DFT results

Task: estimate the r2SCAN-D4/SMD//B3LYP-D4 result for the Si-O hydrolysis step in acidic wet etching of SiO2 (modeled by the SiF3-OSiH3 cluster) with aqueous H3O⁺ (1 extra explicit H2O, 1 M etchant, associative mechanism) (remark: this method missed its lab check; with so few waters the separated reactants lie too high, so the etchant seems too reactive).
Answer: complexation free energy at 25 °C (reactant complex minus separated reactants) 32.6 kJ mol⁻¹, activation free energy from the separated reactants to the first transition state (Si–O bond formation) at 25 °C 85.4 kJ mol⁻¹, G_rel of the 1st intermediate (adduct, T = 25 °C, referenced to separated reactants) 77.5 kJ mol⁻¹, free energy of the second transition state (2 hydrogen transfers) with respect to the isolated reactants at 25 °C 108.2 kJ mol⁻¹ and ΔG(separated reactants → product complex) at 25 °C 61.4 kJ mol⁻¹

Task: estimate the ωB97M-V/SMD//B3LYP-D4 result for aqueous Si–Si bond cleavage in SiH2F-SiH3 (a cluster model of silicon) by H2O with the assistance of NH3 (plus 3 explicit H2O, etchant conc. 1 M, proceeding associatively) (remark: this method missed its lab check).
Answer: complexation free energy at 25 °C (reactant complex minus separated reactants) 25.7 kJ mol⁻¹, Gibbs free energy of the first transition state (Si-O bond formation and 2 H transfers) relative to the separated reactants at 25 °C 40.7 kJ mol⁻¹, G_rel of the 1st intermediate (adduct, T = 25 °C, referenced to separated reactants) 15.4 kJ mol⁻¹, Gibbs free energy of TS2 (Si–Si bond cleavage) relative to the separated reactants at 25 °C 40.3 kJ mol⁻¹, Gibbs energy of the 2nd intermediate with respect to the infinitely separated reactants at 25 °C (bond ruptured, new group attached to the centre) 27.5 kJ mol⁻¹ and ΔG(separated reactants → product complex) at 25 °C -98.1 kJ mol⁻¹

Task: estimate the LC-ωPBE-D3(BJ)/SMD//B3LYP-D4 result for the aqueous scission of the germanium–silicon bond in Ge(SiH3)3-SiH3 (a molecular model for SiGe) by HF in the presence of H3O⁺ (direct mechanism with no adduct intermediate, 3 additional explicit waters, preformed etchant complex at 1 mol/L) (remark: this method missed its lab check).
Answer: complexation free energy at 25 °C (reactant complex minus separated reactants) 31.8 kJ mol⁻¹, Gibbs free energy of the transition state (Ge–F formation, Ge–Si cleavage, 3 H transfers) relative to the separated reactants at 25 °C 205.0 kJ mol⁻¹ and ΔG(separated reactants → product complex) at 25 °C 44.9 kJ mol⁻¹

Q: What does ωB97M-V/C-PCM//B3LYP-D4 give for the aqueous cleavage of the Si-H bond of Si-H at a corner of a ten-atom cage cut from silicon and capped with H, as on a (111) face (a cluster model of silicon) by NH2O⁻ (3 further explicit waters, etchant at 1 mol/L, associative path) (remark: this method missed its lab check)?
A: The complexation free energy at 25 °C (reactant complex minus separated reactants) is 34.9 kJ mol⁻¹, the activation free energy from the separated reactants to the first transition state (Si–O bond formation) at 25 °C is 34.6 kJ mol⁻¹, the G_rel of the 1st intermediate (adduct, T = 25 °C, referenced to separated reactants) is 1.9 kJ mol⁻¹, the ΔG of TS2 vs. separated reactants (Si–H cleavage, 25 °C) is 96.8 kJ mol⁻¹, the Gibbs energy of the 2nd intermediate with respect to the infinitely separated reactants at 25 °C (bond ruptured, new group attached to the centre) is 70.0 kJ mol⁻¹ and the G_rel of the 3rd TS (H transfer, T = 25 °C, zero at separated reactants) is 84.2 kJ mol⁻¹.